DFT results

Compound & Case & Method & Remark & Net spin on the atom (in its Voronoi cell) [electrons] \\
\hline
Si-I & H$_\text{i}$, charge 0, spin 1/2, about D3d symmetry, nucleus: Si with 4 Si at 2.35 to 2.36 Å, 4.46 Å from the atom with the most spin, mean of 6 alike & r2SCAN on HSE06 geometries & this charge is never the stable one; probably depends on the cell's size & 0.003 \\